formula, symmetry, functional, remark, net spin moment [μ_B/atom]
BaCu2SnS4 (CBTS), I222, DFT (r2SCAN), -, 0.00
Mg2Pt13Ag5, C2/m, DFT (r2SCAN), -, 0.00
ScHfMo3C5, Pmn21, DFT (r2SCAN), -, 0.00
Ba3SiO, Pnma, r2SCAN+rVV10, -, 0.00
Na2Sn2(SO4)3, I213, DFT (PBEsol), -, 0.00
Lu2OF4, P42/m, DFT (r2SCAN), -, 0.00
CsPt2Se3, R-3m, r2SCAN+rVV10, -, 0.00
Mg2In2SeS4, P-3m1, r2SCAN+rVV10, -, 0.00
Nd5NSe4, C2/m, DFT (r2SCAN), 4f moments left out, 0.00
Ba3Nd2Ag2O5Te2, Cmc21, DFT (r2SCAN), 4f moments left out, 0.00
Na3AlTe3, C2/m, r2SCAN+rVV10, -, 0.00
RhAs (rhodium monoarsenide), Pnma, DFT (LDA), -, 0.00